Computed values

GGA-PBEsol predicts that Mg$_2$Sn$_2$GeO$_8$ (C2/m) has a hole mass (harmonic mean over directions) of 2.750 m_e, a shear modulus (Hill average) of 43.14 GPa, a Young's modulus (Hill average) of 113.0 GPa, a Poisson's ratio (Hill average) of 0.309 and a longitudinal speed of sound in a polycrystal of 5.439 km/s.

mTASK predicts that the (001) facet of MgS$_2$ (Pa$\bar{3}$) (9.1 Å thick layer) has an ionization energy of 5.77 eV.

GGA-PBEsol gives neutral $\mathrm{V_{Y}}$ (next to 3 Ge and 3 Te) in Y$_8$GaGe$_3$Te$_4$ (R$\bar{3}$m) (32-atom host supercell) a density of states within about 0.4 eV of the Fermi level of 0.553 states/eV per atom.

LDA predicts that Ga substituting for Co in a sheet of CoPtSe4 (1 in 6) has a density of states within about 0.4 eV of the Fermi level of 0.815 states/eV per atom.